Compound & Symmetry & System & Method & Remark & Result \\
\hline
gallium phosphide (GaP) & F$\bar{4}$3m, no. 216 & He interstitial at the (111) coherent twin boundary, rotational twin, charge state 0 & HSE06 on r2SCAN geometries (VASP) & not checked against measurements & segregation energy (on the lowest site in the fault, negative if bound) -0.214 eV \\
missing Si atom close to the Al$_{2}$O$_{3}$/Si(001) heterointerface & - & at a depth of 8.6 Å in the Si from interface 1, between its upper (001) surface and Al$_{2}$O$_{3}$, site bound to 4 Si & DFT-HSE06 & one site in one model; the defect moves or rebonds away from this site; this method missed its lab check; includes rebonding & vertical level above valence band of Si (charge -1 to -2) 1.36 eV; relaxation energy after the vertical transition (charge -1 to -2) 0.31 eV; vertical level above valence band of Si (charge -2 to -1) 0.81 eV; relaxation energy after the vertical transition (charge -2 to -1) 0.25 eV; mass-weighted displacement ΔQ between the charge states (-1/-2) 3.5 amu^½ Å \\
orthorhombic (Pca2_1) Hf$_{0.5}$Zr$_{0.5}$O$_{2}$(001) ferroelectric capacitor with Mo(110) electrodes at zero bias & - & 8 cation planes thick, ordered alloy, bcc Mo strained to fit the film, single domain, polarization counted from cubic fluorite, with In in place of all the outermost cations and 1/2 O removed for each outermost cation at its top interface, polarized away from the top interface & r2SCAN+rVV10 & not checked against measurements; an interface reacted & out-of-plane polarization in the film's middle as a share of the bulk's 52 % \\
a free-standing (10-10) film of 4 cation layers cut from hexagonal (P-3m1) La2O3 & - & indexed on a 3.9 × 3.9 × 6.1 Å cell, 2×1 cell, with 5 H2O taken up on each face per 48 Å² cell & r2SCAN+rVV10 & not checked against measurements & mean cation Bader charge in cation layer 1 (counted from the surface, mean of both faces) 2.16 e; mean cation Bader charge in cation layer 2 (counted from the surface, mean of both faces) 2.10 e \\
N on O's site near the interface of amorphous Al2O3 on amorphous InGa3Zn2O8 & - & 1.2 Å into the amorphous Al2O3 from interface 1, at a site bonded to 2 Al + 1 Ga & TASK & one site in one model; not converged with the cell's size; the same calculation in HSE06 missed its lab check & effective correlation energy U (charge +1) 0.08 eV; effective correlation energy U (charge 0) 0.37 eV \\
clean (100) surface of silicon with buckled dimers in a p(2×2) arrangement & - & one impact of a neutral 5 eV F atom, θ$_{i}$ = 0° from the normal, aim point 0.1 Å off the topmost Si, impact parameter b = 0.10 Å (top Si) and 1.82 Å (Si, 1.4 Å deep), T$_{slab}$ = 0 K & DFT-r2SCAN & not checked against measurements; one trajectory, not a mean & lasting energy change (of the relaxed slab holding the F and whatever left it, at rest, over the untouched slab and the free projectile) -4.51 eV \\
amorphous In-Ga-Zn-O (In:Ga:Zn = 3:2:1) & - & In atom (bonded to 5 O; to 4 O without the defect; 2.45 Å from the defect) at interstitial H (charge +1; as a hydroxyl; nearest metals In at 2.4 Å, In at 2.6 Å, Ga at 3.0 Å, In at 3.1 Å and In at 3.3 Å) & LAK on r2SCAN geometries & such values missed their lab check, which had only other elements; a learned potential made the glass & quadrupole coupling C_Q of ¹¹⁵In -312 MHz \\
amorphous InGaO_x (In/Ga = 3/1) & - & O atom (bonded to 4 In; 3.86 Å from the defect) at an O vacancy (charge +2; the missing O was bonded to 4 In; nearest metals In at 2.2 Å, In at 2.4 Å, In at 2.7 Å, In at 2.7 Å and In at 3.3 Å) & DFT-r2SCAN & not checked against measurements; a learned potential made the glass; includes a lasting rearrangement of the glass; without the cell's charged background, about 0.2 eV higher per unit of positive charge; with the core hole its sign may differ & initial-state O 1s binding-energy shift (relative to its element's mean in the defect-free film) -0.12 eV; initial-state O 1s binding-energy shift (relative to the same atom without the defect) -0.34 eV \\
a-InGaZnO$_{4}$ model prepared by cooling at 3 K/ps & - & O atom (bonded to 3 In and 1 Zn at 2.06 to 2.55 Å), pristine structure from quench run 6 & HSE06 on r2SCAN geometries & such values missed their lab check; a learned potential made the glass & quadrupole coupling C_Q of ¹⁷O 1.91 MHz \\
the gas-phase reaction Mn(Me-amd)2 → Mn(Me-amd) + Me-amd & - & Me-amd: N,N'-dimethylacetamidinato & a collision-limit estimate on CCSD(T)//PBE0-D3(BJ) & not checked against measurements; the program warned about an electronic state & log10 of an upper bound on the high-pressure rate constant in s⁻¹ (200 °C) -22.4; log10 of an upper bound on the high-pressure rate constant in s⁻¹ (300 °C) -14.9; log10 of an upper bound on the high-pressure rate constant in s⁻¹ (400 °C) -9.7 \\
monoclinic ZrO2 & P21/c & Mn on Zr's site, net spin 4 μB at charge +1 and 3 μB at charge 0 & DFT-HSE06 & the spin is unsure; from an extrapolated curve; such values missed their lab check & relaxation energy (charge +1, from the geometry of charge 0) 1.01 eV; Huang Rhys factor (charge +1, from the geometry of charge 0) 26 \\
Al(acac)(CH$_{3}$)* → Al(CH$_{3}$)* + acac* on the Al/Ru-terminated RuAl(110) surface & - & acac: acetylacetonate & rev-vdW-DF2 & this method missed its lab check; DFT didn't follow the whole path & activation barrier from the adsorbed reactant 0.70 eV \\
layered hexagonal (held flat) AlN with Li on 8.33% of the cation sites and Si on 16.7% of the cation sites & - & stress-free, one quasi-random Al36Si8Li4N48 cell & DFT (LDA) & not checked against measurements & lattice constant a 3.263 Å; lattice constant c 4.054 Å \\
zinc-blende SiGe & F-43m & B on Ge's site next to interstitial F, an ordered alloy, charge -1, spin 1/2, about Cs symmetry, nucleus: Si with 4 Ge at 2.38 to 2.40 Å, 5.54 Å from the atom with the most spin, mean of 2 alike & DD-PBE0 on HSE06 geometries & this charge is never the stable one; probably depends on the cell's size & net spin on the atom (in its Voronoi cell) 0.021 electrons \\
the reaction Ir(hfac)* → Ir(CF3C(O)CC(CF3)O)* + H* on Ir(100) & - & hfac: hexafluoroacetylacetonate & r2SCAN+rVV10//rev-vdW-DF2 & the same calculation in rev-vdW-DF2 missed its lab check & activation barrier from the adsorbed reactant 0.86 eV \\
amorphous-phase Ga$_{2}$O$_{3}$ & - & O atom (bonded to 3 Ga; 2.97 Å from the defect) at an O vacancy (charge +2; the missing O was bonded to 3 Ga; nearest metals Ga at 2.0 Å, Ga at 2.2 Å, Ga at 2.6 Å, Ga at 3.1 Å and Ga at 3.4 Å) & DFT-r2SCAN & such values missed their lab check; a learned potential made the glass & quadrupole coupling C_Q of ¹⁷O 4.62 MHz; field-gradient asymmetry η 0.67 \\
amorphous In-Ga-Zn-O (In:Ga:Zn = 1:1:2) & - & O atom (bonded to 1 In, 1 Ga and 2 Zn at 1.83 to 2.36 Å), pristine structure from quench run 8 & DFT-r2SCAN & such values missed their lab check; a learned potential made the glass & quadrupole coupling C_Q of ¹⁷O -1.94 MHz; field-gradient asymmetry η 0.84 \\
B–H bond cleavage in adsorbed BH on Pt(111), leaving B* and H* & - & - & r2SCAN+rVV10//rev-vdW-DF2 & not checked against measurements & reaction energy (each species adsorbed separately) 0.11 eV \\
reaction Ta(SiH$_{3}$)F$_{4}$(g) + e⁻ → Ta(SiH$_{3}$)F$_{3}$⁻(g) + F(g) & - & - & CCSD(T)//ωB97X-D3(BJ) & not checked against measurements & thermochemical threshold energy at 0 K 4.42 eV \\
hafnium silicate (HfSiO$_{4}$) & I4$_{1}$/amd, no. 141 & $\mathrm{V_{Si}}$, charge +2, spin 2, about Cs symmetry, nucleus: O with 1 Si at 1.63 Å and 2 Hf at 2.13 to 2.32 Å, 2.2 Å from the atom with the most spin & r2SCAN on HSE06 geometries & a lower, rearranged state exists; the state is in doubt; the sign means little, as η is near 1 & quadrupole coupling eQVzz/h of ¹⁷O 3.82 MHz \\
amorphous In-Ga-Zn-O (In:Ga:Zn = 3:1:1) & - & Ga atom (bonded to 4 O at 1.80 to 1.85 Å), pristine structure from quench run 5 & DFT-r2SCAN & such values missed their lab check; a learned potential made the glass & quadrupole coupling C_Q of ⁷¹Ga -16.7 MHz; field-gradient asymmetry η 0.18 \\
niobium disilicide (NbSi$_{2}$) & P6$_{2}$22, no. 180 & bound H–vacancy pair, with the vacancy on the Si site, & PBEsol on rescaled r2SCAN geometries & not checked against measurements & log10 of the vacancies per host atom needed to trap half of the H (100 °C) -12.2; log10 of the vacancies per host atom needed to trap half of the H (400 °C) -7.0; log10 of the vacancies per host atom needed to trap half of the H (800 °C) -4.6 \\
a single Zn adatom at a B step (with a triangular microfacet) of Ag(111) & - & - & transition-state theory on RPBE with r2SCAN+rVV10's prefactor & the same calculation in r2SCAN+rVV10 missed its lab check on barriers; the prefactor is assumed, and may be tenfold off; only a scale, as the barrier is under 3 kT & rate per path of descending the step by exchange (250 °C) 1.5e+11 s⁻¹; rate per path of descending the step by exchange (400 °C) 2.6e+11 s⁻¹ \\
the aqueous cleavage of the Ge-Si bond of GeHF2-SiH3 (a cluster model of SiGe) by HF & - & 3 further explicit waters, etchant at 1 mol/L, direct path with no adduct & PBE0-D3(BJ)/SMD//B3LYP-D4 & this method missed its lab check & Gibbs energy of the product complex relative to the separated reactants (25 °C) 18.3 kJ/mol \\